Within r2SCAN, Al$_{9}$Ni$_{3}$Y in R32 is found to have a real part ε$_{1}$ of the complex permittivity for 633 nm light of 12 and an absorptive part ε$_{2}$ of the complex permittivity for 633 nm light of 21.
Ni$_{13}$Tb$_{4}$C$_{4}$ in Cmmm was studied in r2SCAN, where its real part ε$_{1}$ of the complex permittivity for 633 nm light equals -1.4 and its absorptive part ε$_{2}$ of the complex permittivity for 633 nm light equals 20.
Within r2SCAN, Au5Zn3 in P4/mmm is found to have a real part ε$_{1}$ of the complex permittivity for 633 nm light of -19 and an absorptive part ε$_{2}$ of the complex permittivity for 633 nm light of 7.4.
La$_{6}$As$_{5}$Se in C2/m was studied in r²SCAN+rVV10, where its real part ε$_{1}$ of the complex permittivity for 633 nm light equals 9.5 and its absorptive part ε$_{2}$ of the complex permittivity for 633 nm light equals 7.6.
Bi$_{2}$AuPdBa$_{2}$ in P$\bar{6}$m2 was studied in r²SCAN+rVV10, where its real part ε$_{1}$ of the complex permittivity for 633 nm light equals 1.4 and its absorptive part ε$_{2}$ of the complex permittivity for 633 nm light equals 15.
RuLa$_{5}$Te$_{2}$ in Pbam was studied in r²SCAN+rVV10, where its real part ε$_{1}$ of the complex permittivity for 633 nm light equals -1.7 and its absorptive part ε$_{2}$ of the complex permittivity for 633 nm light equals 13.
Ga$_{2}$Ag$_{2}$Sc in R$\bar{3}$m was studied in r2SCAN, where its real part ε$_{1}$ of the complex permittivity for 633 nm light equals -3.3 and its absorptive part ε$_{2}$ of the complex permittivity for 633 nm light equals 16.
Within r2SCAN, Mg2Rh4AlGe in P4/mmm is found to have a real part ε$_{1}$ of the complex permittivity for 633 nm light of 0.06 and an absorptive part ε$_{2}$ of the complex permittivity for 633 nm light of 19.
Within r2SCAN, Ni$_{5}$ZrP in P4/mmm is found to have a real part ε$_{1}$ of the complex permittivity for 633 nm light of 6.7 and an absorptive part ε$_{2}$ of the complex permittivity for 633 nm light of 28.
Within r2SCAN, Ag3Zn2 in Immm is found to have a real part ε$_{1}$ of the complex permittivity for 633 nm light of -16 and an absorptive part ε$_{2}$ of the complex permittivity for 633 nm light of 6.4.
Ga$_{3}$MgY in I$\bar{4}$m2 was studied in r2SCAN, where its real part ε$_{1}$ of the complex permittivity for 633 nm light equals -0.11 and its absorptive part ε$_{2}$ of the complex permittivity for 633 nm light equals 27.
Within r2SCAN, MgPt8In2 in Immm is found to have a real part ε$_{1}$ of the complex permittivity for 633 nm light of -8.4 and an absorptive part ε$_{2}$ of the complex permittivity for 633 nm light of 22.
Within r2SCAN, Pd$_{7}$MnSb$_{2}$ in I4/mmm is found to have a real part ε$_{1}$ of the complex permittivity for 633 nm light of -6.0 and an absorptive part ε$_{2}$ of the complex permittivity for 633 nm light of 23.
Within r2SCAN, AuY$_{3}$Ge$_{3}$ in C2/m is found to have a real part ε$_{1}$ of the complex permittivity for 633 nm light of 8.7 and an absorptive part ε$_{2}$ of the complex permittivity for 633 nm light of 17.
ScNi4Ga8 in I4/mmm was studied in r2SCAN, where its real part ε$_{1}$ of the complex permittivity for 633 nm light equals 2.0 and its absorptive part ε$_{2}$ of the complex permittivity for 633 nm light equals 18.
Within r2SCAN, InAu$_{7}$Ba$_{2}$ in P$\bar{4}$m2 is found to have a real part ε$_{1}$ of the complex permittivity for 633 nm light of -8.1 and an absorptive part ε$_{2}$ of the complex permittivity for 633 nm light of 11.
Within r2SCAN, Sn$_{2}$PtIrMg$_{4}$ in P$\bar{6}$m2 is found to have a real part ε$_{1}$ of the complex permittivity for 633 nm light of 0.89 and an absorptive part ε$_{2}$ of the complex permittivity for 633 nm light of 18.
Within r2SCAN, TaSc$_{2}$B$_{6}$ in P6/mmm is found to have a real part ε$_{1}$ of the complex permittivity for 633 nm light of 8.1 and an absorptive part ε$_{2}$ of the complex permittivity for 633 nm light of 17.
Cu$_{3}$Ni in P2/m was studied in r2SCAN, where its real part ε$_{1}$ of the complex permittivity for 633 nm light equals -12 and its absorptive part ε$_{2}$ of the complex permittivity for 633 nm light equals 17.
Nd2InGe2 in P4/mbm was studied in r2SCAN, where its real part ε$_{1}$ of the complex permittivity for 633 nm light equals 4.2 and its absorptive part ε$_{2}$ of the complex permittivity for 633 nm light equals 25.
SrMgRh in P4/nmm was studied in r2SCAN, where its real part ε$_{1}$ of the complex permittivity for 633 nm light equals -3.3 and its absorptive part ε$_{2}$ of the complex permittivity for 633 nm light equals 16.
IrCo$_{4}$Ti in F$\bar{4}$3m was studied in r2SCAN, where its real part ε$_{1}$ of the complex permittivity for 633 nm light equals -1.6 and its absorptive part ε$_{2}$ of the complex permittivity for 633 nm light equals 26.
Rh$_{6}$CaSiAs$_{3}$ in P$\bar{6}$m2 was studied in r2SCAN, where its real part ε$_{1}$ of the complex permittivity for 633 nm light equals 3.3 and its absorptive part ε$_{2}$ of the complex permittivity for 633 nm light equals 21.
Within r2SCAN, Ga$_{3}$IrRh$_{2}$Ti$_{3}$ in P$\bar{6}$2m is found to have a real part ε$_{1}$ of the complex permittivity for 633 nm light of 15 and an absorptive part ε$_{2}$ of the complex permittivity for 633 nm light of 22.
Within r2SCAN, SnGaInY in Pmmm is found to have a real part ε$_{1}$ of the complex permittivity for 633 nm light of -14 and an absorptive part ε$_{2}$ of the complex permittivity for 633 nm light of 29.
In$_{2}$CdAg$_{2}$ in C2/m was studied in r2SCAN, where its real part ε$_{1}$ of the complex permittivity for 633 nm light equals -24 and its absorptive part ε$_{2}$ of the complex permittivity for 633 nm light equals 36.
InAuY$_{2}$ in P4/mmm was studied in r2SCAN, where its real part ε$_{1}$ of the complex permittivity for 633 nm light equals -1.3 and its absorptive part ε$_{2}$ of the complex permittivity for 633 nm light equals 18.
Within r2SCAN, Ga$_{2}$MgCa in Pnma is found to have a real part ε$_{1}$ of the complex permittivity for 633 nm light of 0.53 and an absorptive part ε$_{2}$ of the complex permittivity for 633 nm light of 17.
Within r2SCAN, Pd$_{3}$ZrSr$_{2}$Sb$_{4}$ in P$\bar{4}$m2 is found to have a real part ε$_{1}$ of the complex permittivity for 633 nm light of 5.3 and an absorptive part ε$_{2}$ of the complex permittivity for 633 nm light of 11.
AuCu3-type Sn$_{3}$Yb was studied in r2SCAN, where its real part ε$_{1}$ of the complex permittivity for 633 nm light equals -26 and its absorptive part ε$_{2}$ of the complex permittivity for 633 nm light equals 26.
Within r2SCAN, MoW$_{2}$Ta in Imm2 is found to have a real part ε$_{1}$ of the complex permittivity for 633 nm light of -2.0 and an absorptive part ε$_{2}$ of the complex permittivity for 633 nm light of 25.
Within r2SCAN, RhNi$_{3}$Sc$_{2}$Si$_{4}$ in P$\bar{4}$m2 is found to have a real part ε$_{1}$ of the complex permittivity for 633 nm light of 1.1 and an absorptive part ε$_{2}$ of the complex permittivity for 633 nm light of 15.